With DFT-PBEsol, we obtain for Sc5Ge4 (space group Pnma) a root mean square Fermi speed of 0.20 ×10⁶ m/s, a coupling weighted logarithmic mean phonon energy of 14 meV, a coupling weighted root mean square phonon energy of 19 meV, a lambda times mean square phonon energy of 140 meV², a phonon energy below which half of lambda lies of 15 meV and a highest phonon energy of 37 meV.

Calculations on SnCa2Ge2 (space group P4/mbm) with PBEsol + SOC yield a root mean square Fermi speed of 0.63 ×10⁶ m/s, a coupling weighted logarithmic mean phonon energy of 12 meV, a coupling weighted root mean square phonon energy of 15 meV, a lambda times mean square phonon energy of 100 meV², a phonon energy below which half of lambda lies of 13 meV and a highest phonon energy of 29 meV.

With DFT-r2SCAN, we obtain for B2 AgSc a root mean square Fermi speed of 0.57 ×10⁶ m/s, a coupling weighted logarithmic mean phonon energy of 9.9 meV, a coupling weighted root mean square phonon energy of 14 meV, a lambda times mean square phonon energy of 84 meV², a phonon energy below which half of lambda lies of 7.9 meV and a highest phonon energy of 28 meV.

With PBEsol + SOC, we obtain for PtSbSe (space group P2_13) a root mean square Fermi speed of 0.44 ×10⁶ m/s, a coupling weighted logarithmic mean phonon energy of 12 meV, a coupling weighted root mean square phonon energy of 14 meV, a lambda times mean square phonon energy of 100 meV², a phonon energy below which half of lambda lies of 11 meV and a highest phonon energy of 24 meV.

Calculations on Pt2YSrAs2 (space group P6_3/mmc) with PBEsol + SOC yield a root mean square Fermi speed of 0.57 ×10⁶ m/s, a coupling weighted logarithmic mean phonon energy of 10 meV, a coupling weighted root mean square phonon energy of 13 meV, a lambda times mean square phonon energy of 76 meV², a phonon energy below which half of lambda lies of 9.2 meV and a highest phonon energy of 30 meV.

Calculations on Sn4As3 (space group R-3m) with PBEsol + SOC yield a root mean square Fermi speed of 0.94 ×10⁶ m/s, a coupling weighted logarithmic mean phonon energy of 12 meV, a coupling weighted root mean square phonon energy of 14 meV, a lambda times mean square phonon energy of 89 meV², a phonon energy below which half of lambda lies of 14 meV and a highest phonon energy of 20 meV.

Calculations on Ta (space group Im-3m) with DFT-r2SCAN yield a root mean square Fermi speed of 0.67 ×10⁶ m/s, a coupling weighted logarithmic mean phonon energy of 12 meV, a coupling weighted root mean square phonon energy of 14 meV, a lambda times mean square phonon energy of 190 meV², a phonon energy below which half of lambda lies of 13 meV and a highest phonon energy of 21 meV.

Calculations on LaNi2Si2 (space group I4/mmm) with DFT-r2SCAN yield a root mean square Fermi speed of 0.48 ×10⁶ m/s, a coupling weighted logarithmic mean phonon energy of 16 meV, a coupling weighted root mean square phonon energy of 20 meV, a lambda times mean square phonon energy of 190 meV², a phonon energy below which half of lambda lies of 14 meV and a highest phonon energy of 42 meV.

With DFT-r2SCAN, we obtain for PbPd2Sm2 (space group P4/mbm) a root mean square Fermi speed of 0.54 ×10⁶ m/s, a coupling weighted logarithmic mean phonon energy of 8.7 meV, a coupling weighted root mean square phonon energy of 10 meV, a lambda times mean square phonon energy of 41 meV², a phonon energy below which half of lambda lies of 8.9 meV and a highest phonon energy of 20 meV.

With DFT-r2SCAN, we obtain for Sr3Zn2Ge4 (space group C2/m) a root mean square Fermi speed of 0.51 ×10⁶ m/s, a coupling weighted logarithmic mean phonon energy of 11 meV, a coupling weighted root mean square phonon energy of 14 meV, a lambda times mean square phonon energy of 78 meV², a phonon energy below which half of lambda lies of 10 meV and a highest phonon energy of 32 meV.

Calculations on La3Te2S (space group P-3m1) with PBEsol + SOC yield a root mean square Fermi speed of 0.48 ×10⁶ m/s, a coupling weighted logarithmic mean phonon energy of 11 meV, a coupling weighted root mean square phonon energy of 14 meV, a lambda times mean square phonon energy of 68 meV², a phonon energy below which half of lambda lies of 11 meV and a highest phonon energy of 32 meV.

Calculations on NaCl-type ThP with DFT-r2SCAN yield a root mean square Fermi speed of 0.68 ×10⁶ m/s, a coupling weighted logarithmic mean phonon energy of 15 meV, a coupling weighted root mean square phonon energy of 20 meV, a lambda times mean square phonon energy of 150 meV², a phonon energy below which half of lambda lies of 12 meV and a highest phonon energy of 37 meV.

With PBEsol + SOC, we obtain for A15 BiNb3 a root mean square Fermi speed of 0.32 ×10⁶ m/s, a coupling weighted logarithmic mean phonon energy of 18 meV, a coupling weighted root mean square phonon energy of 20 meV, a lambda times mean square phonon energy of 170 meV², a phonon energy below which half of lambda lies of 20 meV and a highest phonon energy of 29 meV.

Calculations on PdSbSe (space group P2_13) with DFT-r2SCAN yield a root mean square Fermi speed of 0.36 ×10⁶ m/s, a coupling weighted logarithmic mean phonon energy of 14 meV, a coupling weighted root mean square phonon energy of 17 meV, a lambda times mean square phonon energy of 120 meV², a phonon energy below which half of lambda lies of 15 meV and a highest phonon energy of 24 meV.

With DFT-r2SCAN, we obtain for LaMg2Sb2 (space group P-3m1) a root mean square Fermi speed of 0.54 ×10⁶ m/s, a coupling weighted logarithmic mean phonon energy of 9.2 meV, a coupling weighted root mean square phonon energy of 12 meV, a lambda times mean square phonon energy of 66 meV², a phonon energy below which half of lambda lies of 7.8 meV and a highest phonon energy of 31 meV.

Calculations on BaPdPtSb2 (space group I4/mmm) with DFT-r2SCAN yield a root mean square Fermi speed of 0.61 ×10⁶ m/s, a coupling weighted logarithmic mean phonon energy of 9.9 meV, a coupling weighted root mean square phonon energy of 12 meV, a lambda times mean square phonon energy of 65 meV², a phonon energy below which half of lambda lies of 9.6 meV and a highest phonon energy of 24 meV.